Computed values

PtBaP (No. 198), wavelength: 532, thickness: 10 by DFT (PBEsol) -> b* color value (+ yellow, − blue) -1, chroma 1, solar absorptivity of a planar surface 56 %, visible light transmittance of a film 10 nm thick 29 %, width of the photon-energy range with indefinite permittivity 0.00 eV, difference in %R between polarizations (λ = 532 nm) 0 points